Within PET-MAD-S 1.6 (machine-learned potential), TiRuCN [Cm] is found to have a min. optical phonon freq. at Γ (imag. as negative) of 76.96 cm^-1.

GeSiTi₂ [C2/m, no. 12] ((001) biaxial strain, ε = -1.2%) was studied in PET-MAD-S 1.6 (machine-learned potential), where its strain-induced change in total energy equals 1.727 meV/atom and its average in-plane normal stress (+ tensile, − compressive) equals -2.097 GPa.

Within DFT (PBEsol), AlBiFe₂O₆ [R3, no. 146] (fixed TiBiFe₂O₆ cell) is found to have a maximum spin magnetic moment on a single atom of 3.949 μ_B.

O₆Si₂Ti [C2, no. 5] ((100) biaxial strain, ε = -1%) was studied in rigid-ion Morse (force field), where its average volume per atom equals 14.1 Å^3/atom.

Sb2SSeI2 [Pmn21] was studied in PET-MAD-S 1.6+D3(BJ) (machine-learned potential) (remark: without LO-TO splitting), where its top zone-centre optical mode equals 318 cm^-1.

HfO₉Pb₃Zr₂ [Pm, no. 6] (fixed Pb₃Zr₂TiO₉ cell) was studied in WC, where its calculated smallest direct gap equals 2.608 eV.

Within DFT (r2SCAN), GeLi₈O₆ [P6₃cm, no. 185] (uniaxial ε_[11̄00] = +4.5%, ε⊥ = 0) is found to have a hole effective mass (harmonic mean over directions) of 2.371 m_e, a strain-induced change in total energy of 8.229 meV/atom and a tension-positive uniaxial stress of 6.017 GPa.

IrMoO₅ [Pmma, no. 51] was studied in DFT (r2SCAN), where its electronic density of states near the Fermi level (within about 0.4 eV) equals 0.344 states/eV per atom.